Pd8Zn2As (#71) was studied in DFT-PBEsol, where its lowest optical phonon frequency at Γ (imaginary shown as negative) equals 15.83 cm-1.
Within DFT-PBEsol, Mg2Zr2Zn (#139) is found to have a lowest optical phonon frequency at Γ (imaginary shown as negative) of 92.16 cm-1.
Within DFT-PBEsol, Pd4Au5 (Immm) is found to have a lowest optical phonon frequency at Γ (imaginary shown as negative) of 60.05 cm-1.
YZnPS (#166) was studied in rVV10, where its lowest optical phonon frequency at Γ (imaginary shown as negative) equals 40.44 cm-1.
Within MACE-MPA-0+D3(BJ) (machine-learned potential), Sr8N4O (#216) is found to have a lowest optical phonon frequency at Γ (imaginary shown as negative) of 80.09 cm-1.
ScIrCoSn (#216) was studied in DFT-PBEsol, where its lowest optical phonon frequency at Γ (imaginary shown as negative) equals 148.0 cm-1.
Within DFT-PBEsol, Zr4Zn3Al (P4/mmm) is found to have a lowest optical phonon frequency at Γ (imaginary shown as negative) of 73.17 cm-1.
Within DFT-PBEsol, Ru2CoAl3 (#123) is found to have a lowest optical phonon frequency at Γ (imaginary shown as negative) of 133.8 cm-1.